When cyclo[CH(SiCl)CHCHCHCH] adsorbate on the Si-terminated PtSi(011) facet (axes b < a < c) is calculated with rev-vdW-DF2 (remark: this method missed its lab check), the formation energy referenced to gas-phase HCl, SiH<sub>4</sub>, CH<sub>4</sub> and H<sub>2</sub> is 3.17 eV.

When a neutral Ru vacancy in hexagonal Ru (space group P6<sub>3</sub>/mmc, #194) is calculated with RPBE on r2SCAN geometries (remark: not checked against measurements), the defect formation energy is 2.65 eV.

We ran optB88-vdW//rev-vdW-DF2 on NH adsorbed on Mo(111) (remark: the same calculation in rev-vdW-DF2 missed its lab check) and found that its formation energy (reference species: NH<sub>3</sub>(g), H<sub>2</sub>(g)) is -0.92 eV.

We ran rev-vdW-DF2 on Mo(HCl)(NH)Cl<sub>4</sub>/β-Mo<sub>2</sub>N(001) (mixed Mo/N termination) (remark: this method missed its lab check) and found that its reaction energy to form it from solid molybdenum and gaseous HCl, NH<sub>3</sub> and H<sub>2</sub> is -5.52 eV.

When ring-C6 adsorbed on Al/Ir-terminated IrAl(110) (ring-C6: a ring of bare carbon atoms) is calculated with optB88-vdW//rev-vdW-DF2 (remark: the same calculation in rev-vdW-DF2 missed its lab check), the formation energy (reference species: CH<sub>4</sub>(g), H<sub>2</sub>(g)) is 12.36 eV.

We ran DD-PBE0 on an interstitial O<sub>2</sub> in amorphous InGaZnO_x (In:Ga:Zn = 2:3:1) (for E<sub>F</sub> at the CB minimum and a reservoir of O<sub>2</sub> gas, at the edge of a void where it settles at charge 0 as triplet O<sub>2</sub> with a 2.56 Å O–In bond, the remaining O having zero metal coordination) (remark: a learned potential made the glass; not checked against measurements, and a related check on crystals missed; without dispersion; one site in one model) and found that its E^f (q = 0) is 1.24 eV, its E^f (q = -1) is 0.25 eV and its E^f (q = -2) is -0.94 eV.

We ran rev-vdW-DF2 on IrH(PF<sub>3</sub>)<sub>3</sub> adsorbed on the Ir(111) surface (remark: this method missed its lab check) and found that its reaction energy to form it from solid iridium and gaseous HF, PH<sub>3</sub> and H<sub>2</sub> is -8.22 eV.

We ran r2SCAN+rVV10//rev-vdW-DF2 on SiI adsorbed on C49 TiSi<sub>2</sub>(021) with Si termination (a < c < b setting) (remark: the same calculation in rev-vdW-DF2 missed its lab check) and found that its E<sub>form</sub> (ref. SiH<sub>4</sub>(g), HI(g), H<sub>2</sub>(g)) is -1.65 eV.

We ran optB88-vdW//rev-vdW-DF2 on CHCHCH adsorbed at the (011) face of IrSi with Si termination (axis convention b < a < c) (remark: the same calculation in rev-vdW-DF2 missed its lab check) and found that its formation energy (reference species: CH<sub>4</sub>(g), H<sub>2</sub>(g)) is 2.97 eV.

When an extra carbon atom in an interstitial position near the SiO<sub>2</sub>/SiC(1-100) boundary (4H polytype) (0.9 Å into the 4H-SiC from interface 1, bonded to 3 C at charge +2, bonded to 3 C + 1 Si at charge -4, Fermi level at the VBM of 4H-SiC, against graphite) is calculated with HSE06 (remark: one site in one model; includes a wider rearrangement of the stack; the defect moves or rebonds away from this site; not checked against measurements), the defect formation energy E<sub>f</sub> for q = +1 is 1.82 eV, the defect formation energy E<sub>f</sub> for q = 0 is 3.41 eV and the defect formation energy E<sub>f</sub> for q = -1 is 6.34 eV.

When one F atom replacing one O atom in amorphous In-Ga-Zn oxide (In:Ga:Zn atomic ratio 1:1:4) (substituting for O that had bonds to Ga (1.84 Å), Zn (1.99 and 2.25 Å) and In (2.18 Å), n-type limit (E<sub>F</sub> at CBM), ½F<sub>2</sub> and ½O<sub>2</sub> reservoirs) is calculated with HSE06 (relaxed in HSE06) (remark: a learned potential made the glass; not checked against measurements; one site in one model), the E^f (q = +1) is -0.49 eV.

We ran optB88-vdW//rev-vdW-DF2 on RhCl(CO) on Al/Rh-terminated RhAl(110) (remark: the same calculation in rev-vdW-DF2 missed its lab check) and found that its ΔE<sub>f</sub> (vs. Rh(s), CH<sub>4</sub>(g), H<sub>2</sub>O(g), HCl(g), H<sub>2</sub>(g)) is -0.02 eV.

We ran RPBE on r2SCAN geometries on W vacancy (V_W) in amorphous Ta<sub>40</sub>W<sub>35</sub>Si<sub>25</sub> (averaged over the different sites) (remark: not checked against measurements; a learned potential made the glass; only 2 sites gave a value; sites were chosen for an easy hop of the host's atom) and found that its energy of formation with respect to bulk W is 1.57 eV.

When COH on Al-terminated θ-CuAl<sub>2</sub>(001) is calculated with rev-vdW-DF2 (remark: this method missed its lab check), the E<sub>form</sub> (ref. CH<sub>4</sub>(g), H<sub>2</sub>O(g), H<sub>2</sub>(g)) is 2.04 eV.

When amorphous InGaZnO<sub>4</sub> (quenching rate = 270 K/ps) with one O atom replaced by F (host O site with Ga/Zn/Zn/In neighbours originally at 1.84/1.98/2.15/2.20 Å, E<sub>F</sub> at CB minimum, w.r.t. ½F<sub>2</sub> and ½O<sub>2</sub>) is calculated with HISS (remark: a learned potential made the glass; not checked against measurements; one site in one model), the E^f (q = +1) is 0.10 eV and the E^f (q = -1) is 0.35 eV.

When Ti vacancy (V_Ti) in amorphous Ru<sub>50</sub>Ti<sub>50</sub> (averaged over the different sites) is calculated with PBEsol on r2SCAN geometries (remark: not checked against measurements; a learned potential made the glass; only 1 site gave a value; sites were chosen for an easy hop of the host's atom), the energy of formation with respect to bulk Ti is 2.26 eV.